DFT results

TM gives the titanium telluride Ti5Te4 (space group I4/m) a density of states within about 0.4 eV of the Fermi level of 0.893 states/eV per atom.
rVV10 predicts that HfTaSe2Te2 (space group P-1) (remark: doubtful: it relaxed to a cell whose proportions differ from the given one's by over 8%) has a density of states within about 0.4 eV of the Fermi level of 0.500 states/eV per atom.
rVV10 gives a neutral Te vacancy (site 4 of 7) in HfZr3SeTe7 (space group Pm) (24-atom supercell) a density of states within about 0.4 eV of the Fermi level of 0.483 states/eV per atom.
MS-B86bl gives a Na substitutional on Al (site 2 of 3) in FeAl6 intermetallic (space group Cmcm) (sublattice concentration 1/24) a density of states within about 0.4 eV of the Fermi level of 0.291 states/eV per atom.
DFT-HSE06 predicts that the scandium rhodium platinum boride ScRh2PtB (space group P2/m) has a density of states within about 0.4 eV of the Fermi level of 0.068 states/eV per atom.
DFT-r2SCAN gives the hafnium zirconium niobium nitride Hf2Zr2NbN5 (space group I4mm) a density of states within about 0.4 eV of the Fermi level of 0.297 states/eV per atom.
rVV10 predicts that a Ti substitutional on Nb (site 2 of 2) in MnNb2S4Se2 (space group P3m1) (sublattice concentration 1/8) (remark: not the ground state; doubtful: the cells may differ in a second way, such as a distortion that only some of them made, so their differences needn't come from the stated change) has a density of states within about 0.4 eV of the Fermi level of 0.594 states/eV per atom, a spin polarisation near the Fermi level of -1.72 %, a net spin moment of the cell of 12.01 μB and a largest spin moment on one atom of 2.589 μB.
DFT (LDA) predicts that a Br substitutional on Te (site 3 of 3) in zirconium telluride Zr5Te6 (space group P-3m1) (sublattice concentration 1/18) has a density of states within about 0.4 eV of the Fermi level of 0.629 states/eV per atom.
DFT-r2SCAN gives an In substitutional on Au (site 4 of 4) in Mn2Au9Ag intermetallic (space group P4/mmm) (sublattice concentration 1/18) (remark: not the ground state) a density of states within about 0.4 eV of the Fermi level of 0.328 states/eV per atom, a spin polarisation near the Fermi level of -21.62 %, a net spin moment of the cell of 18.21 μB and a largest spin moment on one atom of 4.475 μB.
DFT-r2SCAN gives Pd2SnTe3Se3 (space group Cm) a density of states within about 0.4 eV of the Fermi level of 0.437 states/eV per atom.
DFT-HSE06 gives a Fe substitutional on Ti in beta-Ti3Au (sublattice concentration 1/24) (remark: doubtful: the cells may be in different spin or electronic states, so their differences needn't come from the stated change) a density of states within about 0.4 eV of the Fermi level of 0.478 states/eV per atom.
HSEsol predicts that Mn substituting for Al in TiCu2Al (space group Fm-3m) (1 in 8) has a density of states within about 0.4 eV of the Fermi level of 0.294 states/eV per atom, a spin polarisation near the Fermi level of -4.26 %, a net spin moment of the cell of 4.676 μB and a largest spin moment on one atom of 4.293 μB.
DFT (LDA) gives a Li substitutional on Zn (next to 6 Cu, 2 Pd and 4 Zn) in PdCu5Zn6 intermetallic (space group C2/m) (sublattice concentration 1/18) a density of states within about 0.4 eV of the Fermi level of 0.289 states/eV per atom.
rSCAN gives a B substitutional on C (site 6 of 6) in GeSiC3 (space group Cm) (sublattice concentration 1/18) a density of states within about 0.4 eV of the Fermi level of 0.070 states/eV per atom.
DFT-r2SCAN predicts that neutral antisite Nb on the Ru sublattice in ruthenium niobium oxide RuNbO4 (space group R-3m) (24-atom supercell) has a density of states within about 0.4 eV of the Fermi level of 0.705 states/eV per atom.
DFT (LDA) predicts that a Sc substitutional on Ti in TiFe4Au intermetallic (space group F-43m) (sublattice concentration 1/4) (remark: doubtful) has a density of states within about 0.4 eV of the Fermi level of 1.088 states/eV per atom, a spin polarisation near the Fermi level of -27.76 %, a net spin moment of the cell of 29.26 μB and a largest spin moment on one atom of 1.945 μB.
DFT (LDA) gives Mg2ScPd3 (space group P4/mmm) a density of states within about 0.4 eV of the Fermi level of 0.455 states/eV per atom.
DFT-r2SCAN predicts that the titanium palladium antimonide TiPd5Sb (space group P4/mmm) has a density of states within about 0.4 eV of the Fermi level of 0.609 states/eV per atom.
DFT-PBEsol gives a Bi substitutional on Te (4-fold site) in Sc4GeTe4 (space group C2/m) (sublattice concentration 1/24) a density of states within about 0.4 eV of the Fermi level of 0.242 states/eV per atom.
DFT-r2SCAN gives W2MoGe3Si3 (space group Fmm2) a density of states within about 0.4 eV of the Fermi level of 0.158 states/eV per atom.
DFT (LDA) gives a neutral In vacancy (next to 4 Sb) in In3NSb2 (space group I-4m2) (30-atom cell) a density of states within about 0.4 eV of the Fermi level of 0.317 states/eV per atom.
DFT (LDA) gives a neutral Mo vacancy in Nb3Mo intermetallic (space group Fm-3m) (32-atom supercell) a density of states within about 0.4 eV of the Fermi level of 1.144 states/eV per atom.
SG4 gives La2Cu4Ge3As (space group P4mm) a density of states within about 0.4 eV of the Fermi level of 0.260 states/eV per atom.
DFT-HSE06 predicts that a neutral C vacancy (site 2 of 3) in Nb6C3N (space group R3) (40-atom supercell) has a density of states within about 0.4 eV of the Fermi level of 0.335 states/eV per atom.
DFT-PBEsol predicts that neutral antisite In on the Zr sublattice in ZrIn6 intermetallic (space group Fm-3m) (28-atom supercell) has a density of states within about 0.4 eV of the Fermi level of 0.498 states/eV per atom.
optB86b-vdW predicts that a P substitutional on N in iron nitride FeN2 (space group Pnnm) (sublattice concentration 1/16) has a density of states within about 0.4 eV of the Fermi level of 0.691 states/eV per atom, a spin polarisation near the Fermi level of -2.41 %, a net spin moment of the cell of 0.198 μB and a largest spin moment on one atom of 0.053 μB.
DFT-r2SCAN gives LaYPt4Ni6 intermetallic (space group Immm) a density of states within about 0.4 eV of the Fermi level of 0.781 states/eV per atom, a spin polarisation near the Fermi level of -44.54 %, a shear modulus (Hill average) of 69.15 GPa, a Young's modulus (Hill average) of 182.2 GPa, a largest spin moment on one atom of 0.638 μB and an energy of mixing from YPt2Ni3 and LaPt2Ni3 in the P6/mmm structure of 4.132 meV/atom.
DFT-PBEsol predicts that a neutral Co vacancy in C15 ZrCo2 (space group Fd-3m) (24-atom supercell) has a density of states within about 0.4 eV of the Fermi level of 1.285 states/eV per atom.
MS-PBEl gives Cd substituting for Fe in B2 CoFe (space group Pm-3m) (1 in 16) a density of states within about 0.4 eV of the Fermi level of 0.448 states/eV per atom, a spin polarisation near the Fermi level of -33.04 %, a net spin moment of the cell of 71.88 μB and a largest spin moment on one atom of 2.968 μB.
DFT-HSE06 predicts that Pt2Cu3Al4 intermetallic (space group P2/m) has a density of states within about 0.4 eV of the Fermi level of 0.283 states/eV per atom.
r²SCAN-L predicts that an In substitutional on Pd in strontium rhodium palladium phosphide SrRhPdP2 (space group I-4m2) (sublattice concentration 1/5) has a density of states within about 0.4 eV of the Fermi level of 0.538 states/eV per atom.
r²SCAN+D3(BJ) gives Mo2ReS5Te (space group Cm) a density of states within about 0.4 eV of the Fermi level of 0.315 states/eV per atom.